Task: estimate the DD-r2SCANH result for CaAl2SiO6 in No. 9.
Answer: calculated E_gap 8.63 eV

Q: What does DFT (r2SCAN) give for half-Heusler GdNiBi?
A: The energy release (−ΔE) on reactive uptake of O2 is 9.96 eV per molecule and the O2 mass uptake (step 1) is 3.8 %.

Task: estimate the DFT (r2SCAN) result for Ca5Ir9Sn2B2 in No. 187.
Answer: D_calc 11.75 g/cm³, signed distance to the hull of all other phases (positive above) 23 meV/atom, crystal binding energy relative to isolated atoms 5.80 eV/atom and total DOS at the Fermi energy 0.56 per eV per atom

Task: estimate the DFT (r2SCAN) result for KAsTe3 in P1.
Answer: volume 39.2 Å³/atom

Q: What does DFT (r2SCAN) give for cobalt arsenide (CoAs) in No. 62?
A: The formation enthalpy is -0.19 eV/atom.
Measurements on it find a formation enthalpy of -40.6 kJ/mol (298.15 K).

Q: What does optB86b-vdW give for lutetium(III) selenide (Lu2Se3) in No. 167?
A: The calculated E_gap is 1.88 eV.

Task: estimate the r2SCAN+U result for Rb2MnF5 in P4/mmm.
Answer: volume 18.9 Å³/atom

Q: What does r2SCAN+U give for MnFeVO5 in No. 15?
A: The calculated E_gap is 1.34 eV.

Task: estimate the hybrid DFT (HSE06) result for CsCrWCl6 in Cm.
Answer: largest local moment 3.39 μ_B and spontaneous magnetization 0.00 T

Task: estimate the DFT (PBE) result for Ni2Al2Si in No. 164.
Answer: D_calc 4.98 g/cm³, signed distance to the hull of all other phases (positive above) -18 meV/atom, crystal binding energy relative to isolated atoms 4.75 eV/atom and total DOS at the Fermi energy 0.26 per eV per atom

Task: estimate the DFT (r2SCAN) result for CsFe4As4 in Cmmm.
Answer: calculated E_gap 0.00 eV

Task: estimate the DFT (PBE) result for Ti4Nb3Sn in P4/mmm.
Answer: formation enthalpy -0.11 eV/atom

Q: What does DFT (r2SCAN) give for MoFeGe3 in No. 116?
A: The net spin moment is 0.40 μ_B/atom.

Task: estimate the DFT (r2SCAN) result for SrRe4P2 in No. 65.
Answer: D_calc 12.55 g/cm³, signed distance to the hull of all other phases (positive above) -2 meV/atom, crystal binding energy relative to isolated atoms 6.02 eV/atom and total DOS at the Fermi energy 0.42 per eV per atom

Task: estimate the DFT (r2SCAN) result for Hf2AgCd in No. 129.
Answer: formation enthalpy -0.12 eV/atom

Q: What does r2SCAN+rVV10 give for (NH4)2Se4 in No. 5?
A: The D_calc is 2.90 g/cm³, the signed distance to the hull of all other phases (positive above) is 2 meV/atom and the crystal binding energy relative to isolated atoms is 3.07 eV/atom.